Calculated properties

r2SCAN gives Y3MgRhPt2Zn2 (Amm2, orthorhombic) a DOS at the Fermi level of 0.51 per eV per atom.
r2SCAN gives Zr3Zn4Se (I4/mcm, tetragonal) a CIE L* of 79, an a* of 0.00, a b* of 4 and a CIE 1976 a,b chroma of 4.